According to r²SCAN+rVV10, NaSbN2 [Pna2_1, no. 33] has a shear elastic modulus of 35 GPa and an E-modulus of 91 GPa.
At the r²SCAN+rVV10 level, NaH2S3 [P1, no. 1] shows a shear elastic modulus of 6 GPa and an E-modulus of 15 GPa.
At the DFT-r2SCAN level, Fe5Ge4 [I4/m, no. 87] shows a shear elastic modulus of 49 GPa and an E-modulus of 128 GPa.
According to DFT-r2SCAN, NaZr6AlBi [P4/nmm] has a shear elastic modulus of 25 GPa and an E-modulus of 66 GPa.
According to DFT-r2SCAN, CsSc2ThAsTe3 [P-3m1] has a shear elastic modulus of 26 GPa and an E-modulus of 65 GPa.
At the DFT-r2SCAN level, Cs2Hf7O15 [C2/m, no. 12] shows a shear elastic modulus of 24 GPa and an E-modulus of 60 GPa.
According to DFT-r2SCAN, SrBiZnVO6 [Pnma] has a shear elastic modulus of 30 GPa and an E-modulus of 79 GPa.
At the r²SCAN+rVV10 level, Mg3Mn(BF4)8 [P2/m, no. 10] shows a shear elastic modulus of 12 GPa and an E-modulus of 29 GPa.
According to DFT-r2SCAN, Rb2Sc9Te12 [P-31m] has a shear elastic modulus of 20 GPa and an E-modulus of 49 GPa.
At the DFT-r2SCAN level, Ba4Nd2Cu5TaO14 [Pmm2, no. 25] shows a shear elastic modulus of 57 GPa and an E-modulus of 145 GPa.
According to DFT-PBEsol, La2Be30Si3 [P-6, no. 174] has a shear elastic modulus of 109 GPa and an E-modulus of 245 GPa.
According to r²SCAN+rVV10, Li3BiZn2O6 [C2/m, no. 12] has a shear elastic modulus of 60 GPa and an E-modulus of 152 GPa.
At the r²SCAN+rVV10 level, KSr2YPtZn3 [P-6m2, no. 187] shows a shear elastic modulus of 8 GPa and an E-modulus of 21 GPa.
At the r²SCAN+rVV10 level, Ba2CdSbP [Cmc2_1, no. 36] shows a shear elastic modulus of 21 GPa and an E-modulus of 51 GPa.
According to DFT-r2SCAN, ZnSc2GeS6 [P2_1/c, no. 14] has a shear elastic modulus of 20 GPa and an E-modulus of 51 GPa.
According to DFT-r2SCAN, CaYScO4 [Pnma, no. 62] has a shear elastic modulus of 75 GPa and an E-modulus of 188 GPa.